Simulation summary

formula	symmetry	system	functional	remark	result
Mo7Nb4PbTi4	Imma	dopants far apart	DFT-PBEsol	-	near-Fermi-level density of states (DOS, window half-width ≈ 0.4 eV) 0.940 states/eV per atom
AgAuCu4Sn2	Amm2	neutral copper-on-gold antisite defect (Cu_Au), 32-atom simulation cell	DFT-HSE06	-	near-Fermi-level density of states (DOS, window half-width ≈ 0.4 eV) 0.215 states/eV per atom
CoNiO6Y2	R-3	-	DFT-PBEsol	doubtful: the moment doesn't fit the electron count, so bands are partly filled on this k-mesh	near-Fermi-level density of states (DOS, window half-width ≈ 0.4 eV) 0.569 states/eV per atom; spin polarization around the Fermi energy -13.56 %; max. atomic spin moment ms 0.594 μ_B
Al3Hf4	Cmmm	neutral interstitial carbon (C_i), 28-atom simulation cell	DFT-r2SCAN	-	near-Fermi-level density of states (DOS, window half-width ≈ 0.4 eV) 0.476 states/eV per atom
Ge5NbSi3Ti3	P2	neutral titanium vacancy (V_Ti) (next to 5 Ge, 2 Nb, 5 Si and 2 Ti), 36-atom simulation cell	DFT-HSE06	-	near-Fermi-level density of states (DOS, window half-width ≈ 0.4 eV) 0.314 states/eV per atom
Ti10Ge3Si3	P-62m	Al substituting for Si, 1 in 6	DFT-HSE06	-	near-Fermi-level density of states (DOS, window half-width ≈ 0.4 eV) 0.423 states/eV per atom
manganese	Cmcm	neutral interstitial boron (B_i), 24-atom simulation cell	DFT-HSE06	-	near-Fermi-level density of states (DOS, window half-width ≈ 0.4 eV) 0.724 states/eV per atom
CoSiTi	C2/m	-	DFT-HSE06	-	near-Fermi-level density of states (DOS, window half-width ≈ 0.4 eV) 0.408 states/eV per atom
CoSn8	P31m	neutral native tin interstitial (Sn_i), 27-atom simulation cell	DFT (LDA)	-	near-Fermi-level density of states (DOS, window half-width ≈ 0.4 eV) 0.460 states/eV per atom
Ba2In4SnZn3	P-4m2	neutral zinc-on-indium antisite defect (Zn_In) (site 2 of 3), 30-atom simulation cell	HISS	-	near-Fermi-level density of states (DOS, window half-width ≈ 0.4 eV) 0.317 states/eV per atom
Si7Zr10	P-31m	gallium-for-silicon substitution (Ga_Si) (6-fold site), substituted fraction x = 1/21	DFT (LDA)	-	near-Fermi-level density of states (DOS, window half-width ≈ 0.4 eV) 0.647 states/eV per atom
HfIrO6Sr2	C2/m	-	DFT-PBEsol	-	near-Fermi-level density of states (DOS, window half-width ≈ 0.4 eV) 0.422 states/eV per atom; spin polarization around the Fermi energy -22.46 %; max. atomic spin moment ms 0.403 μ_B
AuAl	P-6m2	-	DFT-PBEsol	-	near-Fermi-level density of states (DOS, window half-width ≈ 0.4 eV) 0.274 states/eV per atom
Mn2Si2Y	I4/mmm	gallium-for-silicon substitution (Ga_Si), doped with 10% gallium	AM05	-	near-Fermi-level density of states (DOS, window half-width ≈ 0.4 eV) 0.663 states/eV per atom; spin polarization around the Fermi energy -10.73 %; total magnetic moment per cell 17.58 μ_B; max. atomic spin moment ms 1.930 μ_B
BCoRhZn	P21	-	DFT-r2SCAN	-	near-Fermi-level density of states (DOS, window half-width ≈ 0.4 eV) 0.561 states/eV per atom; excess enthalpy over a mechanical mixture of Cmcm Rh2ZnB and Cmcm Co2ZnB 41.50 meV atom⁻¹
Hf2WTiC4	R3m	neutral Ti-on-W antisite, 32-atom cell	v2-sregTM	-	near-Fermi-level density of states (DOS, window half-width ≈ 0.4 eV) 0.228 states/eV per atom
BaZnSi	P63/mmc	Ga substituting for Si, 25% Ga	r2SCAN+SOC	-	near-Fermi-level density of states (DOS, window half-width ≈ 0.4 eV) 0.430 states/eV per atom
CaPd12	P6/mmm	cobalt-for-palladium substitution (Co_Pd) (10-fold site), substituted fraction x = 1/36	DFT-HSE06	-	near-Fermi-level density of states (DOS, window half-width ≈ 0.4 eV) 0.598 states/eV per atom; spin polarization around the Fermi energy -45.18 %; max. atomic spin moment ms 2.557 μ_B
Ag2CaSn	Pmmn	strontium-for-calcium substitution (Sr_Ca), substituted fraction x = 1/8	DFT-r2SCAN	doubtful: it relaxed to a cell whose proportions differ from the given one's by over 8%	near-Fermi-level density of states (DOS, window half-width ≈ 0.4 eV) 0.263 states/eV per atom
Ni3Pt4Si8Ti	Pm	neutral titanium-on-nickel antisite defect (Ti_Ni) (site 2 of 3), 32-atom simulation cell	DFT-HSE06	-	near-Fermi-level density of states (DOS, window half-width ≈ 0.4 eV) 0.293 states/eV per atom
Bi2Te3-type indium(III) telluride	R-3m	ruthenium-for-indium substitution (Ru_In), substituted fraction x = 1/14	HISS	-	near-Fermi-level density of states (DOS, window half-width ≈ 0.4 eV) 0.230 states/eV per atom
Al8LaMg3	P3m1	germanium-for-aluminum substitution (Ge_Al) (site 1 of 4), doped with 12.5% germanium	HISS	-	near-Fermi-level density of states (DOS, window half-width ≈ 0.4 eV) 0.345 states/eV per atom
GaIn6N7	R-3	oxygen-for-nitrogen substitution (O_N) (next to 6 In), doped with 14.3% oxygen	DFT-PBEsol	-	near-Fermi-level density of states (DOS, window half-width ≈ 0.4 eV) 0.100 states/eV per atom
Mg5Sn2	C2/c	neutral Sn vacancy, 28-atom cell	SCAN+rVV10	-	near-Fermi-level density of states (DOS, window half-width ≈ 0.4 eV) 0.369 states/eV per atom